First-principles data

BaPtWO6 (P312) was studied in MS1, where its average volume per atom equals 15.6 Å3/atom.

cubic Mg2NiAg (Fm-3m, no. 225) (lattice parameters set to Mg2PtAg values) was studied in WC, where its net magnetic moment μ equals 0.00 μ_B/atom.